Task: estimate the DFT-PBEsol result for HfZrCuAuSn₄ (space group Pmm2).
Answer: N(E) within ~0.2 eV of E_F 0.472 states/eV per atom

Q: What does LDA (VWN) give for Nb₄TaC₅ (space group I4/m)?
A: The N(E) within ~0.2 eV of E_F is 0.366 states/eV per atom.

Task: estimate the DFT (r2SCAN) result for hcp aluminum (space group P6₃/mmc).
Answer: N(E) within ~0.2 eV of E_F 0.385 states/eV per atom, Fermi velocity averaged over the Fermi surface 15.34 10⁵ m/s, arithmetic mean of the Voigt and Reuss shear moduli 29.91 GPa, Hill-averaged Young's modulus 80.64 GPa, relative total energy (Pm-3n phase taken as zero) -52.39 meV/atom and ν (Hill average) 0.348
In the lab, Al (Fm-3m) shows a shear modulus of 26.5 GPa (isotropic-solid value) and a Young's modulus of 70 GPa (thin rod). In the lab, Al (phase not stated) shows a Poisson's ratio of 0.34 (polycrystal, 73 K, annealed).

Task: estimate the SG4 result for In₅Sn₂ (space group C2/m) (uniaxially strained by +0.5% along [100]) (remark: doubtful).
Answer: N(E) within ~0.2 eV of E_F 0.460 states/eV per atom

Q: What does rev-vdW-DF2 give for HfZrMo₂N₄ (space group P3m1)?
A: The N(E) within ~0.2 eV of E_F is 0.464 states/eV per atom.

Task: estimate the DFT (LDA) result for CsRbBi3 (space group Fmmm) (on the lattice of CsKBi3).
Answer: N(E) within ~0.2 eV of E_F 0.298 states/eV per atom

Q: What does r2SCAN+SOC give for La₄BiTe₃ (space group Cmmm)?
A: The N(E) within ~0.2 eV of E_F is 0.569 states/eV per atom.

Task: estimate the DFT-PBEsol result for Fe₅CoNi₂ (space group I4/mmm) (under biaxial strain of +2% in the (001) plane).
Answer: N(E) within ~0.2 eV of E_F 0.935 states/eV per atom, electron spin polarization in an energy window around E_F -46.52 %, largest atomic spin magnetic moment 2.562 μB and mean in-plane stress σ_∥ (positive = tensile) 4.755 GPa

Task: estimate the rVV10 result for YRh2InGe (space group P4/nmm).
Answer: N(E) within ~0.2 eV of E_F 0.572 states/eV per atom

Task: estimate the DFT (r2SCAN) result for CaZn (space group Cmcm) (+3.6% [100]/[010] shear strain).
Answer: N(E) within ~0.2 eV of E_F 0.748 states/eV per atom, energy relative to the unstrained structure 2.043 meV/atom and shear stress component 0.692 GPa

Q: What does DFT-PBEsol give for Ta2ZrTiSi4 (space group Pm) (on the lattice of Hf2ZrTiSi4)?
A: The N(E) within ~0.2 eV of E_F is 0.516 states/eV per atom.

Q: What does DFT-PBEsol give for V₈Ta (space group I4/mmm)?
A: The N(E) within ~0.2 eV of E_F is 1.598 states/eV per atom.

Task: estimate the DFT (r2SCAN) result for TaW₂S₂Se₄ (space group P3m1) (at 2 GPa).
Answer: N(E) within ~0.2 eV of E_F 0.289 states/eV per atom

Task: estimate the v2-sregTM result for TiIr (space group Pm-3m) (at 4 GPa).
Answer: N(E) within ~0.2 eV of E_F 1.707 states/eV per atom

Q: What does hybrid DFT (HSE06) give for Mn₂MoN (space group R3m) (under biaxial strain of +2% in the (11-20) plane)?
A: The N(E) within ~0.2 eV of E_F is 0.406 states/eV per atom, the electron spin polarization in an energy window around E_F is 0.07 % and the largest atomic spin magnetic moment is 3.046 μB.

Task: estimate the DFT (LDA) result for MgGa6Al (space group P4/mmm) (at 10 GPa).
Answer: N(E) within ~0.2 eV of E_F 0.337 states/eV per atom

Task: estimate the DFT (r2SCAN) result for FeMnAl₂ (space group P4/mmm) (remark: doubtful: it relaxed to a cell whose proportions differ from the given one's by over 8%).
Answer: N(E) within ~0.2 eV of E_F 0.687 states/eV per atom, Fermi velocity averaged over the Fermi surface 3.599 10⁵ m/s, electron spin polarization in an energy window around E_F -57.18 %, elastic stiffness c11 -19.64 GPa, elastic stiffness c12 235.5 GPa and elastic stiffness c13 68.68 GPa

Task: estimate the DFT-PBEsol result for Co₂Al₂Pb (space group P-3m1).
Answer: N(E) within ~0.2 eV of E_F 0.706 states/eV per atom

Q: What does rVV10 give for AsSe₂ (space group R-3m) (remark: doubtful: it relaxed to a cell whose proportions differ from the given one's by over 8%)?
A: The N(E) within ~0.2 eV of E_F is 0.740 states/eV per atom.

Task: estimate the DFT-PBEsol result for Hf4MnRh3 (space group P4/mmm) (+2.4% uniaxial strain along [110], other dimensions held).
Answer: N(E) within ~0.2 eV of E_F 0.724 states/eV per atom and uniaxial stress (tension positive) 5.756 GPa

Task: estimate the DFT-PBEsol result for PrScSb (space group I4/mmm).
Answer: N(E) within ~0.2 eV of E_F 3.061 states/eV per atom, electron spin polarization in an energy window around E_F 79.16 % and largest atomic spin magnetic moment 2.480 μB

Task: estimate the hybrid DFT (HSE06) result for CrRh₂ (space group I4/mmm).
Answer: N(E) within ~0.2 eV of E_F 0.631 states/eV per atom, Fermi velocity averaged over the Fermi surface 6.128 10⁵ m/s, arithmetic mean of the Voigt and Reuss shear moduli 148.8 GPa, Hill-averaged Young's modulus 380.9 GPa, elastic stiffness c11 586.9 GPa and elastic stiffness c12 116.6 GPa

Q: What does DFT-PBEsol give for Sr₂CuPd₃P₄ (space group P-4m2) (under biaxial strain of +3% in the (001) plane) (remark: doubtful)?
A: The N(E) within ~0.2 eV of E_F is 0.401 states/eV per atom and the energy relative to the unstrained structure is 13.75 meV/atom.

Q: What does r2SCAN+rVV10 give for Y₂Ni₅Si₂ (space group P4/mmm)?
A: The N(E) within ~0.2 eV of E_F is 0.499 states/eV per atom.